ordered CdS0.2Se0.4Te0.4 in R3m, No. 160 was studied in Stillinger-Weber (force field), where its bulk modulus equals 49 GPa. Co3Ga4Mn in P4/mmm, No. 123 was studied in PET-OMat-S (machine-learned potential), where its bulk modulus equals 148 GPa. Within PET-OMat-S (machine-learned potential), As4Cs2Mg3Si in C222, No. 21 is found to have a bulk modulus of 23 GPa. Au2Nb2W in I4/mmm, No. 139 was studied in MACE-MPA-0 (machine-learned potential), where its bulk modulus equals 155 GPa. Within MACE-MPA-0 (machine-learned potential), Ca4NPSe in Cmcm, No. 63 is found to have a bulk modulus of 53 GPa. Within MACE-MPA-0 (machine-learned potential), Al4As4HgS in R3m, No. 160 is found to have a bulk modulus of 72 GPa. ordered Hg0.25Zn0.75S0.5Se0.5 in Pm, No. 6 was studied in MACE-MPA-0 (machine-learned potential), where its bulk modulus equals 58 GPa. Au2Cd in Immm, No. 71 was studied in GGA-PBEsol, where its bulk modulus equals 136 GPa. Within GGA-PBEsol, Pd4GeSi in P4mm is found to have a bulk modulus of 179 GPa. CsK2Bi in Fm-3m was studied in GGA-PBEsol, where its bulk modulus equals 12 GPa. AuV in Pmma, No. 51 was studied in PET-MAD-S 1.6 (machine-learned potential), where its bulk modulus equals 190 GPa. Within rigid-ion Morse (force field), Ba4O10Zr3 in I4/mmm, No. 139 is found to have a bulk modulus of 142 GPa. Nb3Sn2V in Amm2, No. 38 was studied in GGA-PBEsol, where its bulk modulus equals 163 GPa. Ga4Te3Se in Pm was studied in rVV10, where its bulk modulus equals 27 GPa. Within GGA-PBEsol, AuSbSr2 in P4/mmm, No. 123 is found to have a bulk modulus of 42 GPa. TiZnGa in P-6m2 was studied in HSE06, where its bulk modulus equals 121 GPa. Within MACE-MPA-0 (machine-learned potential), Co2MnNi2 in C2/m, No. 12 is found to have a bulk modulus of 169 GPa. HfIrMoZr in F-43m, No. 216 was studied in HSE06, where its bulk modulus equals 199 GPa. Within GGA-PBEsol, Cd4OTe3 in P-43m, No. 215 is found to have a bulk modulus of 51 GPa. AsTeCl in P63mc was studied in rev-vdW-DF2, where its bulk modulus equals 30 GPa. Within GGA-PBEsol, HKSe in R3m, No. 160 is found to have a bulk modulus of 17 GPa. Within PET-OMat-S (machine-learned potential), Cu3NiSc4 in P4/mmm, No. 123 is found to have a bulk modulus of 91 GPa. ordered Ta0.25Nb1.75Pt in I4mm, No. 107 was studied in GGA-PBEsol, where its bulk modulus equals 218 GPa. Within PET-MAD-S 1.6 (machine-learned potential), AgLiY2 in P4/mmm, No. 123 is found to have a bulk modulus of 43 GPa.